r²SCAN+rVV10 gives a film of cubic NaCl(110) on tetragonal BaHI(001) an interfacial work of separation of 0.184 J/m^2, a shortest interatomic distance across the interface of 3.08 Å and an interface dipole potential of -0.736 eV.

r²SCAN+rVV10 gives a film of fluorite ThO2(111) on rhombohedral RbHoS2(0001) an interfacial work of separation of 0.179 J/m^2, a shortest interatomic distance across the interface of 3.21 Å and an interface dipole potential of 0.191 eV.

r²SCAN+rVV10 predicts that a film of fcc Pt(111) on tetragonal InBi(102) has an interfacial work of separation of 2.31 J/m^2, a shortest interatomic distance across the interface of 2.66 Å and a CPD of 1.63 eV.

r²SCAN+rVV10 predicts that a film of cubic NaCl(100) on tetragonal CdSnP2(100) has an interfacial work of separation of 0.144 J/m^2, a shortest interatomic distance across the interface of 2.72 Å and an interface dipole potential of -0.541 eV.

r²SCAN+rVV10 gives a film of cubic MgAl2O4(110) on cubic SrTiO3(110) an interfacial work of separation of 2.73 J/m^2, a shortest interatomic distance across the interface of 1.83 Å and an interface dipole potential of 0.508 eV.

r²SCAN+rVV10 predicts that a film of cubic CaO(100) on monoclinic ScNbO4(11-1) has an interfacial work of separation of 1.06 J/m^2, a shortest interatomic distance across the interface of 1.97 Å and an interface dipole potential of -2.46 eV.

r²SCAN+rVV10 gives TiAl(101) bonded to CaTiO3(100) (orthorhombic perovskite type) (remark: this method failed a lab check: a work of adhesion's change between two substrates) an interfacial work of separation of 1.89 J/m^2, a metal–substrate work of adhesion Wa (not exceeding 2σ_metal) of 1.89 J/m^2 and a θc of 94.5 deg.

r²SCAN+rVV10 predicts that Cmcm BaPd(111) on P63/mmc NiSb(10-10), fit 2 has an interfacial work of separation of 1.76 J/m^2, a shortest interatomic distance across the interface of 2.54 Å and a CPD of -2.00 eV.